Task: estimate the r2SCAN+rVV10 result for one H2O molecule in hydrogenated amorphous carbon (a-C:H) with 36% H (modelled as C96H54) (at one cell's lowest site, centred 2.55 Å from the nearest atom of the undisturbed glass, closest contact H to H 2.18 Å, at rest) (remark: the glass is a bond-switching model; for the intact gas, which may also react with the glass).
Answer: Bader charge of the molecule -0.04 e, longest bond length in the molecule 0.972 Å, largest displacement of an atom of the glass 0.09 Å and strain energy of the glass 0.01 eV

Task: estimate the r2SCAN+rVV10 result for one triplet O2 molecule in p-OSG (SiCOH) with 2 CH3 per 3 Si (cell composition Si27C18O45H54) (guest stationary in the most stable position of one cell, its centre 2.9 Å from the nearest atom of the empty glass, nearest guest–host pair O–H at 2.65 Å) (remark: the glass is a bond-switching model; the search can miss sites where the gas takes an electron or reacts).
Answer: Bader charge of the molecule -0.01 e, share of the free molecule's spin that stays on it 1, bond length in the molecule 1.224 Å, largest displacement of an atom of the glass 0.15 Å and strain energy of the glass 0.01 eV

Task: estimate the r2SCAN+rVV10 result for one N2 molecule in hydrogenated amorphous silicon carbonitride (SiCN:H) with 39% H (modelled as Si36N22C28H54) (at one cell's bottleneck, in a ring of 13 Si, 10 C and 3 N atoms, centred 1.78 Å from the nearest atom of the undisturbed glass, closest contact N to H 2.28 Å, at the transition state) (remark: the glass is a bond-switching model).
Answer: Bader charge of the molecule -0.03 e, bond length in the molecule 1.112 Å, largest displacement of an atom of the glass 2.53 Å and strain energy of the glass 0.29 eV

Task: estimate the r2SCAN+rVV10 result for one H2 molecule in B/P co-doped amorphous silica (3 B and 2 P per 14 Si, Si28B6P4O75 supercell) (guest stationary in the most stable position of one cell, its centre 2.75 Å from the nearest atom of the empty glass, nearest guest–host pair H–O at 2.51 Å) (remark: the glass is a bond-switching model).
Answer: Bader charge of the molecule 0.00 e, bond length in the molecule 0.749 Å, largest displacement of an atom of the glass 0.08 Å and strain energy of the glass 0.00 eV

Q: What does r2SCAN+rVV10 give for one Cl2 molecule in Si46N32C26H28 model of a-SiCN:H at 21 at% H (guest stationary in the most stable position of one cell, its centre 1.98 Å from the nearest atom of the empty glass, nearest guest–host pair Cl–H at 2.28 Å) (remark: the glass is a bond-switching model; for the intact gas, which may also react with the glass)?
A: The Bader charge of the molecule is -0.28 e, the bond length in the molecule is 2.158 Å, the largest displacement of an atom of the glass is 0.46 Å and the strain energy of the glass is 0.26 eV.

Task: estimate the r2SCAN+rVV10 result for one NH3 molecule in a-SiO2 (normal density, bond-switching model) (guest stationary in the most stable position of one cell, its centre 2.11 Å from the nearest atom of the empty glass, nearest guest–host pair N–Si at 1.90 Å) (remark: the glass is a bond-switching model).
Answer: Bader charge of the molecule 0.06 e, longest bond length in the molecule 1.024 Å, largest displacement of an atom of the glass 0.38 Å and strain energy of the glass 1.76 eV

Q: What does r2SCAN+rVV10 give for one CH4 molecule in hydrogenated a-Si containing 10 atomic percent hydrogen (represented by H12Si108) (at the transition state in the bottleneck of one simulation cell, centered 1 Å from the nearest atom of the unperturbed glass, shortest contact H···Si 2.10 Å) (remark: a learned potential made the glass; bonds of the glass change; what the saddle joins is unconfirmed; the barrier is only a lower bound for its path; one of the path's saddles is unconfirmed, so the barrier may be too low; a lower path may be missing)?
A: The Bader charge of the molecule is -0.19 e, the longest bond length in the molecule is 1.168 Å, the largest displacement of an atom of the glass is 3.57 Å, the strain energy of the glass is 3.84 eV and the strain energy that stays once the gas is removed is 0.20 eV.

Task: estimate the r2SCAN+rVV10 result for one Cl2 molecule in amorphous organosilicate dielectric (SiCOH) averaging 0.33 methyl groups per silicon atom (simulated as Si30C10O55H30) (at the transition state in the bottleneck of one simulation cell, centered 1.52 Å from the nearest atom of the unperturbed glass, shortest contact Cl···H 2.46 Å) (remark: the glass is a bond-switching model; a lower path may be missing).
Answer: Bader charge of the molecule 0.01 e, bond length in the molecule 1.977 Å, largest displacement of an atom of the glass 2.41 Å and strain energy of the glass 0.64 eV

Task: estimate the r2SCAN+rVV10 result for one CH4 molecule in amorphous phase of Si4O5N2 (guest stationary in the most stable position of one cell, its centre 3.24 Å from the nearest atom of the empty glass, nearest guest–host pair H–O at 2.46 Å) (remark: a learned potential made the glass).
Answer: Bader charge of the molecule -0.01 e, longest bond length in the molecule 1.092 Å, largest displacement of an atom of the glass 0.05 Å and strain energy of the glass 0.01 eV

Q: What does r2SCAN+rVV10 give for one H2 molecule in amorphous phase of Al3O3N (saddle-point configuration at one model cell's migration bottleneck, inside a ring containing 4 Al, 1 N and 3 O, centre 0.94 Å from the nearest atom of the guest-free glass, minimum guest–host distance 1.60 Å (H–O)) (remark: a learned potential made the glass; bonds of the glass change; for the intact gas, which may also react with the glass)?
A: The Bader charge of the molecule is -0.07 e, the bond length in the molecule is 0.759 Å, the largest displacement of an atom of the glass is 1.00 Å, the strain energy of the glass is 1.09 eV and the strain energy that stays once the gas is removed is 0.25 eV.

Q: What does r2SCAN+rVV10 give for one H2 molecule in amorphous phase of HfSiO4 (saddle-point configuration at one model cell's migration bottleneck, inside a ring containing 2 Hf, 4 Si and 6 O, centre 1.89 Å from the nearest atom of the guest-free glass, minimum guest–host distance 2.26 Å (H–O)) (remark: a learned potential made the glass)?
A: The Bader charge of the molecule is 0.00 e, the bond length in the molecule is 0.737 Å, the largest displacement of an atom of the glass is 0.38 Å and the strain energy of the glass is 0.26 eV.

Task: estimate the r2SCAN+rVV10 result for one H2 molecule in Si32P4O74 model of phosphosilicate glass with one phosphorus atom per eight silicon atoms (saddle point at a single cell's diffusion bottleneck, in an Si6O6 ring, centered 2.15 Å from the closest atom of the guest-free glass, closest contact d(H–O) = 2.25 Å) (remark: the glass is a bond-switching model).
Answer: Bader charge of the molecule 0.00 e, bond length in the molecule 0.738 Å, largest displacement of an atom of the glass 0.25 Å and strain energy of the glass 0.11 eV

Q: What does r2SCAN+rVV10 give for one N2 molecule in amorphous silicon oxycarbide with 9% C and no H (modelled as Si42C10O64) (at one cell's bottleneck, in a ring of 9 Si and 9 O atoms, centred 2.44 Å from the nearest atom of the undisturbed glass, closest contact N to O 2.56 Å, at the transition state) (remark: the glass is a bond-switching model; for the intact gas, which may also react with the glass)?
A: The Bader charge of the molecule is -0.01 e, the bond length in the molecule is 1.111 Å, the largest displacement of an atom of the glass is 0.21 Å and the strain energy of the glass is 0.13 eV.

Q: What does r2SCAN+rVV10 give for one HF molecule in a-BN (sp²) (at the transition state in the bottleneck of one simulation cell, centered 1.84 Å from the nearest atom of the unperturbed glass, shortest contact H···N 1.88 Å) (remark: the glass is a bond-switching model; for the intact gas, which may also react with the glass; the gas reacts beyond the saddle)?
A: The Bader charge of the molecule is -0.06 e, the bond length in the molecule is 0.968 Å, the largest displacement of an atom of the glass is 0.40 Å and the strain energy of the glass is 0.78 eV.

Task: estimate the r2SCAN+rVV10 result for one HF molecule in a-SiN:H ([H] = 20 at.%, cell composition Si44N62H26) (guest stationary in the most stable position of one cell, its centre 2.1 Å from the nearest atom of the empty glass, nearest guest–host pair H–N at 1.70 Å) (remark: the glass is a bond-switching model; for the intact gas, which may also react with the glass).
Answer: Bader charge of the molecule -0.08 e, bond length in the molecule 0.977 Å, largest displacement of an atom of the glass 0.19 Å and strain energy of the glass 0.10 eV

Task: estimate the r2SCAN+rVV10 result for one H2O molecule in amorphous phase of Si2N2O (at the transition state in the bottleneck of one simulation cell, centered 1.94 Å from the nearest atom of the unperturbed glass, shortest contact H···O 1.62 Å) (remark: a learned potential made the glass; for the intact gas, which may also react with the glass; the gas reacts beyond the saddle).
Answer: Bader charge of the molecule -0.11 e, longest bond length in the molecule 0.992 Å, largest displacement of an atom of the glass 0.43 Å and strain energy of the glass 1.63 eV